First-principles data

With AM05, we obtain for La2PtAl (space group #38) a density of states within about 0.2 eV of the Fermi level of 1.163 states/eV per atom and a mean Fermi velocity of 2.400 10⁵ m/s.

With AM05, we obtain for Ti2SiC (space group P4/mmm) (-1% uniaxial strain along [100]) a density of states within about 0.2 eV of the Fermi level of 0.220 states/eV per atom and a mean Fermi velocity of 3.372 10⁵ m/s.

Calculations on TaNbAu (space group #129) (same cell size and shape as TaNbPd) with HSE12 yield a density of states within about 0.2 eV of the Fermi level of 0.477 states/eV per atom.

With vdW-DF, we obtain for MgY2Cu (space group P4mm) (on the lattice of MgY2Ag) a density of states within about 0.2 eV of the Fermi level of 1.266 states/eV per atom, a mean Fermi velocity of 2.677 10⁵ m/s and a largest spin moment on one atom of 0.000 μB.